{"formula": "triclinic C15H15AsMoO3Si", "sg": "P-1", "xc": "r²SCAN+rVV10", "m* of holes at 18° from the normal to (100) [m_0]": 14, "effective mass of holes at an angle of 9° to [111] [m_0]": 31}
{"formula": "Gd5O4(SeO3)2Cl3", "sg": "C2/m", "xc": "r2SCAN meta-GGA", "hole effective mass along b [m_0]": 0.75}
{"formula": "K4HI2Cl", "sg": "P2/m", "xc": "r²SCAN+rVV10", "hole effective mass along b [m_0]": 3.7, "m_h at 3° to [001] [m_0]": 22}
{"formula": "orthorhombic O7Pu2Rb", "sg": "Imma", "xc": "r2SCAN meta-GGA", "hole effective mass along b [m_0]": 2.9, "m*_h,∥c [m_0]": 3.4, "effective hole mass parallel to a [m_0]": 8.9}
{"formula": "rhombohedral GaK4O8Sc3", "sg": "R-3m", "xc": "r2SCAN meta-GGA", "m_h (∥ ab) [m_0]": 1.5, "m*_h,∥c [m_0]": 7.3}
{"formula": "triclinic Ag5Ca2F12", "sg": "P-1", "xc": "r2SCAN meta-GGA", "m* of holes at 2° from the a-axis [m_0]": 3.4, "effective mass of holes at an angle of 10° to [01−1] [m_0]": 24}
{"formula": "triclinic C15H17BrO3S", "sg": "P-1", "xc": "r²SCAN+rVV10", "effective mass of holes at 2° to the b-axis [m_0]": 2.4}
{"formula": "CuScS2", "sg": "P3m1", "xc": "r2SCAN meta-GGA", "m_h (∥ ab) [m_0]": 0.78, "m*_h,∥c [m_0]": 0.88}
{"formula": "tetragonal BrCs4HTe", "sg": "I4mm", "xc": "r²SCAN+rVV10", "m_h (∥ ab) [m_0]": 1.8}
{"formula": "monoclinic AsBe2Ge2P3", "sg": "C2", "xc": "r2SCAN meta-GGA", "m* of holes at 20° from the a-axis [m_0]": 0.22, "hole effective mass along b [m_0]": 0.37, "effective mass of holes at 20° to the ab-plane normal [m_0]": 0.89}
{"formula": "C6H4PbS2", "sg": "P21/c", "xc": "r²SCAN+rVV10", "effective mass of holes at an angle of 4° to [10−1] [m_0]": 0.76, "hole effective mass along b [m_0]": 1.1, "m* of holes at 26° from the normal to (100) [m_0]": 3.2}
{"formula": "orthorhombic Ba4In6O13", "sg": "Iba2", "xc": "r2SCAN meta-GGA", "m*_h,∥c [m_0]": 0.42, "effective hole mass parallel to a [m_0]": 0.50}
{"formula": "MgMnIn2Br6", "sg": "P-1", "xc": "r²SCAN+U+rVV10", "effective mass of holes at an angle of 12° to [101] [m_0]": 1.7, "effective mass of holes at an angle of 8° to [110] [m_0]": 2.1, "effective mass of holes at an angle of 12° to [011] [m_0]": 3.5}
{"formula": "trigonal Cl6CsThTl", "sg": "P-31c", "xc": "r²SCAN+rVV10", "m_h (∥ ab) [m_0]": 2.9, "m*_h,∥c [m_0]": 1.8}
{"formula": "Mg(VO)4(PO4)4", "sg": "P1", "xc": "r²SCAN+U", "effective hole mass parallel to a [m_0]": 2.7}
{"formula": "Na4BaCl6", "sg": "Cmcm", "xc": "r²SCAN+rVV10", "hole effective mass along b [m_0]": 3.1, "effective hole mass parallel to a [m_0]": 4.4, "m*_h,∥c [m_0]": 5.4}